Simulation summary

MnP-type NiSi (110) twin boundary with Sn in place of Si, GB solute coverage = 1.47 atoms nm⁻²
functional: RPBE
remark: not checked against measurements
energy of segregation from the same kind of site in bulk NiSi to the most stable site (negative if bound): -0.11 eV